First-principles data

compound & space group & case & method & E$_{vac}$ − E$_{F}$ [eV] & experiment \\
\hline
L21 Ni$_{2}$MnSb(211) surface & - & - & r²SCAN & 4.37 & - \\
V5Mn4Os & P4/mmm & (105) surface & r²SCAN & 4.55 & - \\
Dy5Pb3N & P63/mcm & (11-22) surface & r2SCAN+rVV10 & 3.55 & - \\
Fe8Co & I4/mmm & (310) surface & r²SCAN & 4.00 & - \\
C15b LaMgNi$_{4}$(110) surface & - & - & r²SCAN & 3.59 & - \\
Co3 Ge2 Mn1(10$\bar{1}$2) surface & P$\bar{3}$m1, No. 164 & - & r²SCAN & 4.64 & - \\
B1 Fe4 Th1(10$\bar{1}$1) surface & P6/mmm, No. 191 & - & r²SCAN & 3.56 & - \\
ZrTi2Ge & Cmcm & (010) surface & r²SCAN & 2.90 & - \\
N2 Sc3 Zn1(10$\bar{1}$0) surface & P6$_{3}$/mmc, No. 194 & - & r²SCAN & 2.96 & - \\
Au3 La1 Sr1(010) surface & Cmcm, No. 63 & - & PBEsol & 2.72 & - \\
N6 Nb5(11$\bar{2}$0) surface & P6$_{3}$/mcm, No. 193 & - & r²SCAN & 3.68 & - \\
Fe6 Ge5 Li1(0001) surface & R$\bar{3}$m, No. 166 & - & r²SCAN & 5.01 & - \\
Gd2Co2Al & Immm & (112) surface & r²SCAN & 3.57 & - \\
O6 Sn1 V2(0001) surface & P$\bar{3}$1m, No. 162 & - & r²SCAN & 5.03 & - \\
orthorhombic PtSi(101) surface & - & - & r²SCAN & 5.05 & PtSi (Pnma): work function = 5.4 eV (approximate mid-value of reported values) \\
Fe7Ga & I4/mmm & (114) surface & r²SCAN & 4.76 & - \\